Calculated properties

| Compound | Case | Functional | Remark | Smallest-magnitude principal value of the ¹⁷⁷Hf hyperfine tensor [MHz] | Principal component of A(¹⁷⁷Hf) with the second-largest magnitude [MHz] | Principal component of A(¹⁷⁷Hf) with the largest absolute value [MHz] |
|---|---|---|---|---|---|---|
| baddeleyite-type hafnium oxide | Nb-F pair (Nb(Hf)–F(O)), charge 0, spin 1, on the O site with 3 Hf at a mean 2.08 Å, about C1 symmetry, nucleus: Hf with 7 O at 2.02 to 2.26 Å, 3.92 Å from the atom with the most spin | DFT-HSE06 | hardly checked against measurements for such a metal; the isotropic part lacks core polarization | 3.20 | 3.65 | 4.06 |